Calculated properties

We ran VASP (PBE) on NiSi<sub>2</sub>/Si (type A, doping 3 × 10²⁰ cm⁻³) and found that its Φ<sub>Bn</sub> is 0.312 eV, its E<sub>F</sub> depth into the slab bands is 0.00 eV and its log10 of the p-type specific contact resistivity is -8.88 Ω cm².